Computed values

We ran OFR2 on MgRu2Al3 in P4/mmm and found that its formation energy is -0.51 eV/atom. When HfOsCoGa in F-43m, cubic is calculated with mBEEF, the formation energy is -0.49 eV/atom. When SrAl2O4 in Pnma is calculated with HSE06, the formation energy is -2.98 eV/atom. In the lab, SrAl2O4 (SOL-A) shows a formation enthalpy of -3.465 eV/atom (298 K). When Sc4PAsBiSb in P2/m, monoclinic is calculated with r²SCAN, the formation energy is -1.30 eV/atom. When TaNi2Al in Fm-3m, cubic is calculated with SCAN, the formation energy is -0.53 eV/atom. When LiSi2P3 in Imm2, orthorhombic is calculated with r²SCAN, the formation energy is -0.37 eV/atom. We ran PET-OMat-S (machine-learned potential) on Zr2RhNiCu2Al2 in P-4m2, tetragonal and found that its formation energy is -0.56 eV/atom. We ran optB88-vdW on Tl2SnHg2Te4 in C2/m, monoclinic (remark: doubtful: it includes the strain energy of another functional's geometry) and found that its formation energy is -0.17 eV/atom. When TaWSi2C4 in P3m1, trigonal is calculated with MS-PBEl, the formation energy is 0.19 eV/atom. We ran PET-OMat-S (machine-learned potential) on Li2MgSnTe4 in P2/m and found that its formation energy is -0.61 eV/atom. We ran r²SCAN on CuNbGe in I4/mmm, tetragonal and found that its formation energy is -0.33 eV/atom. We ran LDA on MoAlSi in Fdd2 and found that its formation energy is -0.44 eV/atom. When B5N3As2 in Imm2, orthorhombic is calculated with HSE06 (remark: doubtful: it includes the strain energy of another functional's geometry), the formation energy is -0.26 eV/atom. We ran r2SCAN+rVV10 on TaW2S2Se4 in P3m1 and found that its formation energy is -0.63 eV/atom. When Cd3Zn2Sn in P4/mmm, tetragonal is calculated with HSE06, the formation energy is 0.09 eV/atom. We ran rVV10 on C4BiSbO6 in Cm, monoclinic and found that its formation energy is -0.96 eV/atom.